Zr2S2SeTe (Pm) | DFT (LDA) (remark: doubtful) | density of states within about 0.2 eV of the Fermi energy: 0.145 states/eV per atom
half-Heusler YAuPb, (110) surface, 9.5-Å-thick slab | revPBE | density of states within about 0.2 eV of the Fermi energy: 0.473 states/eV per atom
Au9HgSn2 (C2), (100) surface, 8.8 Å film | DFT-r2SCAN | density of states within about 0.2 eV of the Fermi energy: 0.291 states/eV per atom
Ti₃Cu₂Al (Pmmn), (010) surface, 4.2-Å-thick slab | DFT (LDA) | density of states within about 0.2 eV of the Fermi energy: 1.210 states/eV per atom
AuAg (R3̄m), (101̄0) surface, 6.8-Å-thick slab | DFT-PBEsol | density of states within about 0.2 eV of the Fermi energy: 0.336 states/eV per atom
hexagonal close-packed nickel, (0001) surface, 4.1-Å-thick slab | DFT-PBEsol | density of states within about 0.2 eV of the Fermi energy: 1.985 states/eV per atom | spin polarisation in the vicinity of the Fermi level: -81.15 % | maximum atom-resolved spin moment: 0.707 μ_B
TaTiSi₂, film with its surfaces parallel to the (100) planes, ≈10-Å-thick layer, indices in the ordered crystal's lattice basis | DFT-r2SCAN | density of states within about 0.2 eV of the Fermi energy: 0.586 states/eV per atom
chromium tetraboride (Immm) | DFT-PBEsol | density of states within about 0.2 eV of the Fermi energy: 0.100 states/eV per atom
niobium diselenide (P6₃/mmc), 2D sheet, N = 3 layers | DFT (LDA) | density of states within about 0.2 eV of the Fermi energy: 0.868 states/eV per atom
orthorhombic platinum monogermanide, (010) surface, 7.4-Å-thick slab | DFT (LDA) | density of states within about 0.2 eV of the Fermi energy: 0.407 states/eV per atom
tantalum disulfide (R3̄m) | DFT (LDA) | density of states within about 0.2 eV of the Fermi energy: 0.483 states/eV per atom
Pb, (0001) film, about 12 Å thick, with Cd for the outermost Pb | DFT-PBE | density of states within about 0.2 eV of the Fermi energy: 0.525 states/eV per atom
NbBiCl (P3m1), 2D sheet, N = 2 layers | DFT-r2SCAN | density of states within about 0.2 eV of the Fermi energy: 0.511 states/eV per atom
Ti₄CrFe₂Ni (R3m), (112̄0) surface, 10.6-Å-thick slab | r2SCAN+rVV10 (remark: doubtful) | density of states within about 0.2 eV of the Fermi energy: 0.963 states/eV per atom
orthorhombic chromium monoboride, (001) surface, 8.7-Å-thick slab | DFT-PBEsol | density of states within about 0.2 eV of the Fermi energy: 0.757 states/eV per atom | spin polarisation in the vicinity of the Fermi level: 14.20 % | maximum atom-resolved spin moment: 1.216 μ_B
Ni₃Fe, film with its surfaces parallel to the (111) planes, ca. 8 Å thick | DFT-PBE | density of states within about 0.2 eV of the Fermi energy: 0.857 states/eV per atom | maximum atom-resolved spin moment: 2.958 μ_B